{"formula": "Ta3AgAu2Zn6", "sg": "Cmmm", "xc": "PET-OMat-S (machine-learned potential)", "lowest Γ-point phonon frequency excluding acoustic modes (imaginary reported as negative) [1/cm]": 38.13}
{"formula": "HfW3N2", "sg": "P4mm", "xc": "PBEsol", "lowest Γ-point phonon frequency excluding acoustic modes (imaginary reported as negative) [1/cm]": 109.1}
{"formula": "ZrTa3Ga2", "sg": "Fmm2", "xc": "PET-OMAD-S (machine-learned potential)", "lowest Γ-point phonon frequency excluding acoustic modes (imaginary reported as negative) [1/cm]": 80.19}
{"formula": "Ag2Cu3", "sg": "R-3m", "xc": "PET-OMat-S (machine-learned potential)", "lowest Γ-point phonon frequency excluding acoustic modes (imaginary reported as negative) [1/cm]": 46.54}
{"formula": "VMoCr2C2", "sg": "Pm", "xc": "SevenNet-l3i5 (machine-learned potential)", "lowest Γ-point phonon frequency excluding acoustic modes (imaginary reported as negative) [1/cm]": 97.87}
{"formula": "C5H5NO3S", "sg": "P21/c", "xc": "rVV10", "lowest Γ-point phonon frequency excluding acoustic modes (imaginary reported as negative) [1/cm]": 21.73}
{"formula": "CuMg3O4", "sg": "R-3m", "xc": "SevenNet-0 (machine-learned potential)", "lowest Γ-point phonon frequency excluding acoustic modes (imaginary reported as negative) [1/cm]": -93.74}
{"formula": "UIrGa5", "sg": "P4/mmm", "case": "+0.5% uniaxial strain along [100]", "xc": "PBEsol", "lowest Γ-point phonon frequency excluding acoustic modes (imaginary reported as negative) [1/cm]": 101.4}
{"formula": "AuNiSn", "sg": "P-62m", "xc": "MACE-MPA-0 (machine-learned potential)", "lowest Γ-point phonon frequency excluding acoustic modes (imaginary reported as negative) [1/cm]": 27.90}
{"formula": "Zr4N5", "sg": "C2/m", "xc": "MACE-MPA-0 (machine-learned potential)", "lowest Γ-point phonon frequency excluding acoustic modes (imaginary reported as negative) [1/cm]": 105.3}
{"formula": "C8H8Fe2N8O4S2", "sg": "P-1", "xc": "HSE06+D3(BJ)", "remark": "doubtful: a label or description may not fit the structure that was computed", "lowest Γ-point phonon frequency excluding acoustic modes (imaginary reported as negative) [1/cm]": 24.68}
{"formula": "Y4Zn2Al", "sg": "R-3m", "xc": "MACE-MPA-0 (machine-learned potential)", "lowest Γ-point phonon frequency excluding acoustic modes (imaginary reported as negative) [1/cm]": 78.98}
{"formula": "LaPt4Ag", "sg": "F-43m", "xc": "PET-OMat-S (machine-learned potential)", "lowest Γ-point phonon frequency excluding acoustic modes (imaginary reported as negative) [1/cm]": 56.84}
{"formula": "FeCo2Ni", "sg": "I4/mmm", "xc": "EAM (force field)", "lowest Γ-point phonon frequency excluding acoustic modes (imaginary reported as negative) [1/cm]": 193.3}
{"formula": "ordered PbI1.5Br0.5", "sg": "P-3m1", "xc": "PBEsol", "lowest Γ-point phonon frequency excluding acoustic modes (imaginary reported as negative) [1/cm]": -39.13}
{"formula": "Mg3PbH2", "sg": "Cmcm", "xc": "PBEsol", "lowest Γ-point phonon frequency excluding acoustic modes (imaginary reported as negative) [1/cm]": 44.36}
{"formula": "CrInF6", "sg": "R-3", "xc": "MACE-MPA-0 (machine-learned potential)", "lowest Γ-point phonon frequency excluding acoustic modes (imaginary reported as negative) [1/cm]": 104.6}
{"formula": "NbAu", "sg": "Pnma", "xc": "PBEsol", "lowest Γ-point phonon frequency excluding acoustic modes (imaginary reported as negative) [1/cm]": 30.28}
{"formula": "Ag4In3SbO4S4", "sg": "I4mm", "xc": "SevenNet-0 (machine-learned potential)", "lowest Γ-point phonon frequency excluding acoustic modes (imaginary reported as negative) [1/cm]": -64.13}
{"formula": "NaH", "sg": "P63/mmc", "xc": "PBEsol", "lowest Γ-point phonon frequency excluding acoustic modes (imaginary reported as negative) [1/cm]": 144.4}
{"formula": "Lu4GeAsSe2", "sg": "P2/m", "xc": "PET-OMat-S (machine-learned potential)", "lowest Γ-point phonon frequency excluding acoustic modes (imaginary reported as negative) [1/cm]": 64.89}
{"formula": "Ba4Ga", "sg": "I4/m", "xc": "PET-OMAD-S (machine-learned potential)", "lowest Γ-point phonon frequency excluding acoustic modes (imaginary reported as negative) [1/cm]": 46.51}
{"formula": "Li2TiF6", "sg": "P42/mnm", "case": "at 9 GPa", "xc": "PBEsol", "lowest Γ-point phonon frequency excluding acoustic modes (imaginary reported as negative) [1/cm]": -33.07, "direction-averaged optical dielectric constant": 2.632, "long-wavelength index of refraction (isotropic average)": 1.622, "optical birefringence (extraordinary minus ordinary)": 0.028}
{"formula": "Sr2Pt3CdSb4", "sg": "P-4m2", "xc": "PET-OMat-S (machine-learned potential)", "lowest Γ-point phonon frequency excluding acoustic modes (imaginary reported as negative) [1/cm]": -39.83}
{"formula": "NaCuSe", "sg": "P63/mmc", "xc": "PET-OMAD-S (machine-learned potential)", "lowest Γ-point phonon frequency excluding acoustic modes (imaginary reported as negative) [1/cm]": 48.03}
{"formula": "Ta4Pt5Pd", "sg": "P4/mmm", "xc": "PET-MAD-S 1.6 (machine-learned potential)", "lowest Γ-point phonon frequency excluding acoustic modes (imaginary reported as negative) [1/cm]": 36.55}
{"formula": "MgIr2Sn2", "sg": "Pmmn", "xc": "PBEsol", "lowest Γ-point phonon frequency excluding acoustic modes (imaginary reported as negative) [1/cm]": 63.66}
{"formula": "CuAl3P2Se2", "sg": "P-4m2", "xc": "MACE-MPA-0 (machine-learned potential)", "lowest Γ-point phonon frequency excluding acoustic modes (imaginary reported as negative) [1/cm]": 53.67}
{"formula": "La4Ni8AgPtSb6", "sg": "I-42m", "xc": "SevenNet-0 (machine-learned potential)", "lowest Γ-point phonon frequency excluding acoustic modes (imaginary reported as negative) [1/cm]": -31.71}
{"formula": "Ti2Hf2O7", "sg": "C2/m", "xc": "MACE-MPA-0 (machine-learned potential)", "lowest Γ-point phonon frequency excluding acoustic modes (imaginary reported as negative) [1/cm]": -44.72}
{"formula": "WCo3CuAl3", "sg": "P4mm", "xc": "MACE-MPA-0 (machine-learned potential)", "lowest Γ-point phonon frequency excluding acoustic modes (imaginary reported as negative) [1/cm]": 78.78}
{"formula": "CoCu2", "sg": "P-3m1", "xc": "EAM (force field)", "lowest Γ-point phonon frequency excluding acoustic modes (imaginary reported as negative) [1/cm]": 94.33}